Simulation summary

HSE06-D3(BJ)//r2SCAN+rVV10 gives the reaction O-H* + Y(MeCp)3 → O-Y(MeCp)2* + MeCpH (Y(MeCp)3 = tris(methylcyclopentadienyl)yttrium) at a full inhibitor layer of butanethiol (bound by BuSH + OH* → C4H9S* + H2O; 3.3 per nm²), less one molecule per cell, on a-HfO2 (6.7 OH/nm²) (supercell area of 1.19 nm²) (remark: not checked against measurements; one patch of a glass that a learned potential made) a ΔE_rxn (separated reactants → adsorbed products) of -1.24 eV.

r2SCAN+rVV10 predicts that iodoethane adsorbed on clean (100)-oriented TiN surface (supercell area of 1.16 nm²) has a difference in cell dipole moment, after minus before adsorption (positive if its positive end points outward) of 0.18 e Å, an adsorbate-induced work function shift of -0.29 eV, a ΔE_ZPE of adsorption of 0.00 eV and an entropy change upon adsorption within the harmonic approximation, T = 250 °C, p = 1 bar of -155 J/(mol K).